First-principles data

Co2NiSn in Fm-3m by PBEsol → density of states within about 0.2 eV of the Fermi level 1.396 states/eV per atom, mean Fermi velocity 2.201 10⁵ m/s, spin polarisation near the Fermi level -64.11 %, largest spin moment on one atom 1.061 μB
ScTa in P-3m1, same cell size and shape as TiTa by PBE+D3(BJ)-ATM+SOC → density of states within about 0.2 eV of the Fermi level 1.038 states/eV per atom, mean Fermi velocity 2.378 10⁵ m/s